AlInNb2O8 (space group P2) was studied in r2SCAN, where its volume equals 11.1 Å³ per atom.